formula & space group & theory & mean interband ε2 from 800 to 2500 nm \\
\hline
ScNi2Al & P63/mmc & r²SCAN & 21 \\
tetragonal Mg-Au-Bi compound Mg4AuBi & P4/mmm & r²SCAN & 17 \\